DFT results

| Crystal | Symmetry | Case | Theory | Remark | Result |
|---|---|---|---|---|---|
| CuSnO₂ | - | 2D sheet, uniaxially strained in-plane by -1.2%, normal to a shortest lattice vector | MACE-MPA-0 (machine-learned potential) | - | energy difference ΔE with respect to the unstrained lattice 0.599 meV atom⁻¹; uniaxial stress (tension positive) -0.425 N/m |
| rock-salt zirconium monoarsenide | - | biaxially strained by +1.5% in the (001) plane | DFT (PBE) | doubtful | energy difference ΔE with respect to the unstrained lattice 7.550 meV atom⁻¹ |
| copper(II) oxide (CuO) | P4₂/mmc, #131 | biaxially strained by -1.5% in the (001) plane | MACE-MPA-0 (machine-learned potential) | - | energy difference ΔE with respect to the unstrained lattice 2.743 meV atom⁻¹; mean in-plane normal stress in the tension-positive convention -2.653 GPa |
| cristobalite-type BPO4 | I-4 | -1.5% uniaxial strain along [110] | DFT (PBE) | - | energy difference ΔE with respect to the unstrained lattice 1.031 meV atom⁻¹; stress along the uniaxial loading direction (positive for tension) -1.471 GPa |
| zinc metastannate (ZnSnO₃) | R3c, #161 | biaxially strained by +3% in the (0001) plane | r2SCAN meta-GGA | - | energy difference ΔE with respect to the unstrained lattice 22.55 meV atom⁻¹; mean in-plane normal stress in the tension-positive convention 10.47 GPa |
| InTe | - | sheet, +0.5% uniaxial strain in its plane, at right angles to a shortest lattice vector | SevenNet-0 (machine-learned potential) | - | energy difference ΔE with respect to the unstrained lattice 0.091 meV atom⁻¹; uniaxial stress (tension positive) 0.137 N/m |
| CdPbSeTe | R3m, #160 | [0001] axis strained uniaxially by -1.6% | PET-OMat-S (machine-learned potential) | - | energy difference ΔE with respect to the unstrained lattice 0.972 meV atom⁻¹; stress along the uniaxial loading direction (positive for tension) -0.593 GPa |
| SnSi₂CGe₂ | P3m1, #156 | [0001] axis strained uniaxially by -2% | DFT (PBEsol) | - | energy difference ΔE with respect to the unstrained lattice 4.621 meV atom⁻¹; stress along the uniaxial loading direction (positive for tension) -3.776 GPa |
| ordered WS₀.₇₅Se₁.₂₅ | Cm, #8 | [010] axis strained uniaxially by +1.5% | PET-OMat-S+D3(BJ) (machine-learned potential) | - | energy difference ΔE with respect to the unstrained lattice 2.506 meV atom⁻¹; stress along the uniaxial loading direction (positive for tension) 2.764 GPa |
| InGa4P3As2 | R3m | +3% uniaxial strain along [0001] | DFT (PBE) | - | energy difference ΔE with respect to the unstrained lattice 7.968 meV atom⁻¹; stress along the uniaxial loading direction (positive for tension) 3.670 GPa |
| germanium monosulfide (GeS) | - | 2D sheet, uniaxially strained in-plane by +1.2%, normal to a shortest lattice vector | PET-OMAD-S (machine-learned potential) | - | energy difference ΔE with respect to the unstrained lattice 0.301 meV atom⁻¹; uniaxial stress (tension positive) 0.150 N/m |
| Ge2SSe | - | sheet, -1.2% biaxial strain in its plane | DFT-LDA | - | energy difference ΔE with respect to the unstrained lattice 2.659 meV atom⁻¹; average in-plane stress (tensile positive) -0.957 N/m |
| spinel magnesium thioaluminate | - | biaxially strained by +0.5% in the (001) plane | MACE-MPA-0 (machine-learned potential) | - | energy difference ΔE with respect to the unstrained lattice 0.266 meV atom⁻¹; mean in-plane normal stress in the tension-positive convention 0.442 GPa |
| Ni₃Pt₂Co₃ | Pm, #6 | +4.5% strain along [010], no Poisson relaxation | EAM (force field) | - | energy difference ΔE with respect to the unstrained lattice 18.52 meV atom⁻¹; stress along the uniaxial loading direction (positive for tension) 10.42 GPa |
| PdPtSi₂ | P2₁/m, #11 | under +2.25% shear between [010] and [001] | SevenNet-l3i5 (machine-learned potential) | - | energy difference ΔE with respect to the unstrained lattice 0.830 meV atom⁻¹; shearing stress (τ) 0.766 GPa |
| TiO2 | Fd-3m | -2.25% biaxial strain in the (110) plane | DFT (PBEsol) | - | energy difference ΔE with respect to the unstrained lattice 6.980 meV atom⁻¹; mean in-plane normal stress in the tension-positive convention -1.920 GPa |
| boron nitride (BN) | Fmm2, #42 | biaxially strained by -1.2% in the (010) plane | GFN1-xTB (tight binding) | - | energy difference ΔE with respect to the unstrained lattice 9.275 meV atom⁻¹; mean in-plane normal stress in the tension-positive convention -13.73 GPa |
| ordered GaTe₀.₃₇₅Se₀.₃₇₅S₀.₂₅ | Cm, #8 | [010] axis strained uniaxially by +4.5% | PBE+D3(BJ) | - | energy difference ΔE with respect to the unstrained lattice 11.10 meV atom⁻¹; stress along the uniaxial loading direction (positive for tension) 2.986 GPa |
| MoCrO6 | Amm2 | +0.75% biaxial strain in the (001) plane | MACE-MPA-0 (machine-learned potential) | - | energy difference ΔE with respect to the unstrained lattice 0.543 meV atom⁻¹; mean in-plane normal stress in the tension-positive convention 0.748 GPa |
| ZnCd₅O₆ | P3̄m1, #164 | biaxially strained by +4.5% in the (0001) plane | CHGNet 0.3.0 (machine-learned potential) | - | energy difference ΔE with respect to the unstrained lattice 24.71 meV atom⁻¹; mean in-plane normal stress in the tension-positive convention 6.640 GPa |
| BaPbSn2O6 | P4/mmm | +2.4% shear strain between [110] and [001] | PET-OMAD-S (machine-learned potential) | - | energy difference ΔE with respect to the unstrained lattice 2.011 meV atom⁻¹; shearing stress (τ) 1.939 GPa |
| ordered Ca₀.₅Sr₀.₅TiO₃ | P4mm, #99 | biaxially strained by +3% in the (001) plane, cell otherwise fixed | rigid-ion Morse (force field) | doubtful | energy difference ΔE with respect to the unstrained lattice 23.49 meV atom⁻¹; mean in-plane normal stress in the tension-positive convention 9.842 GPa |
| ordered MoS₀.₅SeTe₀.₅ | Cm, #8 | [001] axis strained uniaxially by +1.2% | PET-OMAD-S+D3(BJ) (machine-learned potential) | - | energy difference ΔE with respect to the unstrained lattice 1.352 meV atom⁻¹; stress along the uniaxial loading direction (positive for tension) 1.948 GPa |
| ordered Hg₂Sn₀.₅Ge₀.₅Se₄ | C2, #5 | [010] axis strained uniaxially by +3.6% | PET-OMAD-S (machine-learned potential) | - | energy difference ΔE with respect to the unstrained lattice 3.134 meV atom⁻¹; stress along the uniaxial loading direction (positive for tension) 1.006 GPa |